Calculated properties

1. hexagonal Mo2GaC(0001) on top of trigonal SrZn2P2(0001): r2SCAN+rVV10 shortest nearest-neighbour distance across the interface 2.54 angstrom, interface dipole Δ 0.764 eV
2. hexagonal Tc(0001) on top of CsCl-type PrMg(111): r2SCAN+rVV10 W_sep 2.73 J/m^2, shortest nearest-neighbour distance across the interface 2.55 angstrom, contact potential difference (CPD) 2.21 eV